Computed values

* C15 CaPd2 (Fd-3m), (210) surface: r²SCAN surface formation energy 1.30 J/m^2
* Sn2Al2Ba3 (Immm), (001) surface plane: r²SCAN work function Φ 1.76 eV
* La4SnI5 (C2/m): r2SCAN+rVV10 elongation of the equilibrium crystal habit 1.81, equilibrium morphology flatness 1.163, surface area fraction of the dominant form on the equilibrium crystal shape 40 %, weighted surface energy of the Wulff shape 0.32 J/m^2, formation energy E_f of 5 nm NPs -1.353 eV per atom, Wadell sphericity of the Wulff polyhedron 0.81
* InNaTe2 (I4/mcm): r²SCAN (remark: no self-trapped carrier was found) self-trapping energy of the hole polaron 0.00 eV